DFT results

| compound | space group | case | theory | remark | result |
|---|---|---|---|---|---|
| monoclinic ReHg2Br8 | C2/m | - | r2SCAN+rVV10 shifted to the HSE06 gap | - | birefringence at 589 nm 0.233 |
| triclinic V2Sr2O7 | - | electrons | HSE06 + SOC | The electrons are so heavy that they may hop rather than move in bands, which the calculation assumes | highest power factor over relaxation time (900 K) 4.3 ×10¹⁰ W/(m K² s) |
| monoclinic Ir2Mg3La4 | P2/m | 193Ir Mössbauer spectrum | r2SCAN meta-GGA | - | quadrupole splitting (Ir) 4.48 mm/s; field gradient Vzz (Ir) 26.2 ×10²¹ V/m²; field gradient's asymmetry (Ir) 0.82 |
| monoclinic C6H4Cl2N2NiO | P2/c | for T = 300 K | r2SCAN+rVV10 | - | lattice thermal conductivity (a) 3.9 W/(m K); lattice thermal conductivity (b) 0.87 W/(m K); lattice thermal conductivity (c) 2.1 W/(m K) |
| monoclinic Ti2La3Sr2O10 | Pm | - | r2SCAN+U | - | calculated band gap 0.8 eV |
| monoclinic InIrCa4 | C2/c | 193Ir Mössbauer spectrum | r2SCAN meta-GGA | - | quadrupole splitting (Ir) -6.15 mm/s; field gradient Vzz (Ir) -39.9 ×10²¹ V/m²; field gradient's asymmetry (Ir) 0.07 |
| rhombohedral CaBiB2O6 | R-3 | - | r2SCAN shifted to the HSE06 gap | - | refractive index at 589 nm 2.87; birefringence at long wavelengths 0.228; birefringence at 589 nm 1.140; onset of direct absorption at 1 per μm 1.28 eV |
| tetragonal Cu3Ir | P4/nmm | - | r2SCAN meta-GGA | - | field gradient Vzz (Ir) 0.68 ×10²¹ V/m²; field gradient's asymmetry (Ir) 0.00; quadrupole coupling size (Ir) 13.3 MHz; highest NQR line (Ir) 6.67 MHz |
| junction between GaN and InxAl1−xN (x = 0.3125) grown on GaN(0001) | - | - | HSE06 + SOC | the electron barrier from the first layer into the second missed its lab check | calculated second layer's gap 3.204 eV |
| tetragonal Co9CeGe4 | I4/mcm | - | r2SCAN + SOC | - | bound on the energy product 132 kJ/m³ |
| delta-BiB3O6 | - | electrons | HSE06 + SOC | - | Seebeck coefficient at 600 K (doping 1e+18 per cm³) -675 μV/K; Seebeck coefficient at 600 K (doping 1e+19 per cm³) -476 μV/K; Seebeck coefficient at 600 K (doping 1e+20 per cm³) -280 μV/K; Seebeck coefficient at 600 K (doping 1e+21 per cm³) -105 μV/K |
| tetragonal MnZr2B2 | P4/mbm | - | r2SCAN meta-GGA | - | Neel temperature 285 K; mean field temperature 449 K; Curie Weiss temperature 31 K; slowest magnon speed 28 km/s |
| 6H-perovskite Ru2CaBa3O9 | - | - | r2SCAN + SOC | - | orbital moments (spins along c, Ru) -0.013 μB; orbital moments (spins along a, Ru) -0.012 μB |
| YCuAuGa2 | P4/nmm | - | r2SCAN meta-GGA | - | field gradient Vzz (Au) -7.23 ×10²¹ V/m²; field gradient's asymmetry (Au) 0.00; quadrupole coupling size (Au) 95.7 MHz; highest NQR line (Au) 47.8 MHz |
| orthorhombic Co6MgAsP3 | Amm2 | - | r2SCAN + SOC | - | magnetic anisotropy constant 0.049 MJ/m³; magnetic anisotropy energy 0.0065 meV per magnetic atom |
| FePd12Sb3 | P4/mmm | - | r2SCAN + SOC | - | magnetic anisotropy constant -0.27 MJ/m³; magnetic anisotropy energy -0.43 meV per magnetic atom |
| rhombohedral AlLaO3 | R-3c | Hf_Al-Sr_La pair | r2SCAN meta-GGA | - | binding energy (positive if they attract) (Hf_Al(+1) + Sr_La(-1) → Hf_Al–Sr_La(0)) 0.24 eV |
| monoclinic SbAsO4 | P2_1/m | V_O, defect at 4f (0.18, 0.56, 0.22), synthesis conditions under which it forms most readily | r2SCAN+rVV10 with HSE06 band edges | further charges may be stable | formation energy with Fermi level in mid gap 0.40 eV |
| hexagonal Fe6MgP4 | P-6m2 | - | r2SCAN + SOC | - | magnetic anisotropy constant 0.026 MJ/m³; magnetic anisotropy energy 0.0035 meV per magnetic atom |
| triclinic C11H10N2O3S | P-1 | - | r2SCAN+rVV10 shifted to the HSE06 gap | - | direct absorption at 589 nm 3.5 per μm |
| I4mm Pb2ZrTiO6(110) [perovskite (100)] on Fdd2 Sr3P4(110) | - | - | r2SCAN+rVV10 with HSE06 band edges | - | conduction offset (film less substrate) -0.48 eV |
| monoclinic AuRb5O | C2/c | 197Au Mössbauer spectrum | r2SCAN meta-GGA | - | quadrupole splitting (Au) -0.47 mm/s; field gradient Vzz (Au) -4.44 ×10²¹ V/m²; field gradient's asymmetry (Au) 0.09 |
| NiIrGaAl | P4mm | - | r2SCAN meta-GGA | - | quadrupole coupling size (Ir) 42.6 MHz; highest NQR line (Ir) 21.3 MHz |
| monoclinic Zn2PtPd8 | C2/m | - | r2SCAN meta-GGA | - | field gradient Vzz (Pt) -2.35 ×10²¹ V/m²; field gradient's asymmetry (Pt) 0.35 |